DFT results

Compound & Case & Functional & Remark & Activation energy relative to the separately adsorbed reactants [eV] \\
\hline
reaction Ru(C2H5)Cp(CO)2* + O* → Ru(cyclo[CCHCHCHCH])(C2H5)(CO)2* + OH* on Ru(0001) precovered with 5.0 O per nm² & 1.59 nm² cell & r²SCAN+rVV10//rev-vdW-DF2 & the same calculation in rev-vdW-DF2 missed its lab check on clean surfaces' barriers & 0.96 \\
the reaction Mo(CH2CHCH2)* + H* → Mo* + CH3CHCH2* on Mo(110) & - & optB88-vdW//rev-vdW-DF2 & the same calculation in rev-vdW-DF2 missed its lab check & 1.17 \\